Ta2GeSi3 [No. 38] by GGA-PBEsol => energy of formation -0.4 eV/atom
CuC2N2Te2, sheet by PW91 (remark: doubtful: it includes the strain energy of another functional's geometry) => energy of formation 0.5 eV/atom
La3Mn3Al2C2 [P-4m2] by GGA-PBEsol => energy of formation 0.2 eV/atom
PbSn2Si [No. 160] by LAK => energy of formation 0.2 eV/atom
HfAl2PbO6 [No. 44] by GGA-PBE => energy of formation -2.6 eV/atom
Zn4SSe3 [Pm] by r²SCAN (remark: doubtful: it includes the strain energy of another functional's geometry) => energy of formation -0.9 eV/atom
Co4GeSi [No. 187] by GGA-PBEsol => energy of formation -0.3 eV/atom
BiAuCs2I6 [No. 123] by GGA-PBE => energy of formation -0.9 eV/atom